BaTi<sub>2</sub>InO<sub>6</sub> (space group Cm) by SevenNet-l3i5 (machine-learned potential) → heat of formation -2.62 eV/atom
InGa<sub>3</sub>As<sub>3</sub>P (space group R3m) by r2SCAN → heat of formation -0.43 eV/atom
Mo<sub>2</sub>TaS<sub>6</sub> (space group C2/m) by SevenNet-l3i5 (machine-learned potential) (remark: doubtful: it includes the strain energy of another functional's geometry) → heat of formation -0.80 eV/atom
Ag4Cu5Al3 (space group P3m1) by HSE06 → heat of formation -0.06 eV/atom